{"compound": "Nd2MgZrO6", "space_group": "P21/c", "system": "(10-1) surface", "method": "r2SCAN", "surface energy γ [J/m^2]": 1.5}
{"compound": "Mn8Ni9Al18Bi", "space_group": "C2/m", "system": "(110) surface", "method": "r2SCAN", "surface energy γ [J/m^2]": 1.4}
{"compound": "AgCuSe4", "space_group": "P212121", "method": "rev-vdW-DF2", "net magnetic moment μ [μB/atom]": 0.0}
{"compound": "YZr2Ga", "space_group": "Cmcm", "method": "r2SCAN", "computed band gap [eV]": 0.0}
{"compound": "K2ZnGeH(SH)S3", "space_group": "P-1", "method": "HSE06", "computed band gap [eV]": 4.1}
{"compound": "Hf2CuP", "space_group": "P21/m", "method": "r2SCAN", "degree of elongation of the equilibrium particle shape": 1.04, "flatness of the Wulff construction": 1.09, "mean specific surface energy of the Wulff polyhedron [J/m^2]": 1.823, "ΔEf (5 nm particle) [eV per atom]": -0.615, "particle sphericity from the Wulff construction": 0.90}
{"compound": "gasparite-(La) (lanthanum arsenate)", "method": "DD-r2SCANH with spin-orbit coupling", "DD-r2SCANH minimum direct gap minus fundamental gap [eV]": 0.12}
{"compound": "Sr3Pd3In", "space_group": "Cmcm", "method": "r2SCAN", "E_form [eV per atom]": -0.7}
{"compound": "Fe5Ni", "space_group": "Cmmm", "system": "(151) surface", "method": "r2SCAN", "surface energy γ [J/m^2]": 2.6}
{"compound": "SrAs2O6", "space_group": "P-31m", "method": "HSE06", "net magnetic moment μ [μB/atom]": 0.0}
{"compound": "AgPt2Se4", "space_group": "P2/m", "method": "r2SCAN+rVV10", "shear modulus μ [GPa]": 25, "Young's modulus [GPa]": 68}
{"compound": "LuSc15Ge16O56", "space_group": "R-3m", "method": "r2SCAN", "net magnetic moment μ [μB/atom]": 0.0}
{"compound": "Mn8Ge", "space_group": "Fmmm", "method": "r2SCAN", "largest atomic magnetic moment [μB]": 3.81, "magnetic polarization J [T]": 0.00, "magnitude of the spin polarisation of the Fermi-level density of states [%]": 0.00}
{"compound": "LaYO2(O2)", "space_group": "P21/m", "method": "HSE06", "computed smallest valence-to-conduction band separation at the same k-point [eV]": 5.08, "computed energy gap including spin-orbit interaction [eV]": 4.57}
{"compound": "Pt3Ge2", "space_group": "Cmcm", "system": "(100) surface, slab: large", "method": "RPBE", "adsorption energy of atomic oxygen at the GGA-RPBE level [eV]": 0.40, "energy of adsorption of CO (GGA-RPBE) [eV]": -1.12, "energy of adsorption of O minus that of CO using the Hammer–Hansen–Nørskov revised PBE (RPBE) functional [eV]": 1.52}
{"compound": "Sn8TaNb7O28", "space_group": "Cm", "method": "r2SCANh", "computed energy gap including spin-orbit interaction [eV]": 2.52, "density ρ [g/cc]": 5.94, "energy relative to competing phases [meV atom⁻¹]": 113}